DFT results

We ran r2SCAN+rVV10 on C₂₄H₃₂Br₂N₄O₆ [P1̄] and found that its single-crystal elastic constant C11 is 26.1 GPa, its single-crystal elastic constant C12 is 9.9 GPa, its single-crystal elastic constant C13 is 12.1 GPa, its single-crystal elastic constant C22 is 19.7 GPa, its single-crystal elastic constant C23 is 9.5 GPa and its single-crystal elastic constant C33 is 17.9 GPa. We ran r2SCAN on Ta₄RhIr₃ [Pmmm] and found that its single-crystal elastic constant C44 is 136 GPa, its single-crystal elastic constant C55 is 137 GPa and its single-crystal elastic constant C66 is 135 GPa. When Sr₂Ir₄GaGe₃ [P4̄m2] is calculated with r2SCAN, the single-crystal elastic constant C11 is 203 GPa, the single-crystal elastic constant C12 is 99.3 GPa, the single-crystal elastic constant C13 is 108 GPa, the single-crystal elastic constant C33 is 189 GPa, the single-crystal elastic constant C44 is 55.3 GPa and the single-crystal elastic constant C66 is 60.9 GPa. We ran r2SCAN on Ho₂Co₃Si₅ [C2/c] and found that its single-crystal elastic constant C46 is -5.4 GPa. When 2H-niobium ditelluride is calculated with r2SCAN+rVV10, the single-crystal elastic constant C11 is 105 GPa, the single-crystal elastic constant C12 is 33.8 GPa, the single-crystal elastic constant C13 is 13.0 GPa, the single-crystal elastic constant C33 is 31.0 GPa and the single-crystal elastic constant C44 is 13.3 GPa. We ran r2SCAN on CaAu₈Zn₂ [C2/m] and found that its single-crystal elastic constant C11 is 118 GPa, its single-crystal elastic constant C12 is 119 GPa, its single-crystal elastic constant C13 is 87.4 GPa, its single-crystal elastic constant C22 is 150 GPa, its single-crystal elastic constant C23 is 102 GPa and its single-crystal elastic constant C33 is 137 GPa. When Y₃Au₄Al₄ [Immm] is calculated with r2SCAN, the single-crystal elastic constant C11 is 180 GPa, the single-crystal elastic constant C12 is 95.7 GPa, the single-crystal elastic constant C13 is 66.4 GPa, the single-crystal elastic constant C22 is 146 GPa, the single-crystal elastic constant C23 is 64.3 GPa and the single-crystal elastic constant C33 is 187 GPa. We ran r2SCAN on Sr₂Sb₂O₂Se₃ [C2/m] and found that its single-crystal elastic constant C44 is 18.5 GPa, its single-crystal elastic constant C55 is 32.2 GPa, its single-crystal elastic constant C66 is 11.2 GPa, its single-crystal elastic constant C15 is 6.9 GPa, its single-crystal elastic constant C25 is 8.6 GPa and its single-crystal elastic constant C35 is 10.6 GPa. We ran r2SCAN on BaAu3Si2 [C2/m] and found that its single-crystal elastic constant C46 is -20.4 GPa. When Cu6AuSi [Amm2] is calculated with r2SCAN, the single-crystal elastic constant C44 is 69.0 GPa, the single-crystal elastic constant C55 is 67.5 GPa and the single-crystal elastic constant C66 is 72.3 GPa. When Y₂OSe₂ [Ibam] is calculated with r2SCAN, the single-crystal elastic constant C44 is 29.4 GPa, the single-crystal elastic constant C55 is 49.1 GPa and the single-crystal elastic constant C66 is 32.4 GPa. When NaCa₂IO₆ [P2₁/c] is calculated with r2SCAN, the single-crystal elastic constant C44 is 62.2 GPa, the single-crystal elastic constant C55 is 49.3 GPa, the single-crystal elastic constant C66 is 49.0 GPa, the single-crystal elastic constant C15 is -3.2 GPa, the single-crystal elastic constant C25 is -10.9 GPa and the single-crystal elastic constant C35 is 11.1 GPa. When Hf₂RuGe₂ [P4/mbm] is calculated with r2SCAN, the single-crystal elastic constant C11 is 258 GPa, the single-crystal elastic constant C12 is 181 GPa, the single-crystal elastic constant C13 is 114 GPa, the single-crystal elastic constant C33 is 253 GPa, the single-crystal elastic constant C44 is 106 GPa and the single-crystal elastic constant C66 is 118 GPa. When LaRh6Ge3Sb [P-6m2] is calculated with r2SCAN, the single-crystal elastic constant C11 is 277 GPa, the single-crystal elastic constant C12 is 126 GPa, the single-crystal elastic constant C13 is 141 GPa, the single-crystal elastic constant C33 is 254 GPa and the single-crystal elastic constant C44 is 78.5 GPa. We ran r2SCAN on ZrIrPdGa [I4̄m2] and found that its single-crystal elastic constant C11 is 222 GPa, its single-crystal elastic constant C12 is 190 GPa, its single-crystal elastic constant C13 is 158 GPa, its single-crystal elastic constant C33 is 293 GPa, its single-crystal elastic constant C44 is 67.7 GPa and its single-crystal elastic constant C66 is 131 GPa. We ran r2SCAN on Y₈NiPd₂ [C2/m] and found that its single-crystal elastic constant C46 is 3.1 GPa.